Calculated properties

Crystal  Space group  Theory  Interband ε2 (0.5 eV)  Interband ε2 (0.75 eV)  Interband ε2 (1 eV)  Interband ε2 (1.25 eV)  Interband ε2 (1.5 eV)  Interband ε2 (2 eV)
Sc2Pd3Al  P-3m1  r2SCAN  89  46  30  16  9.6  5.0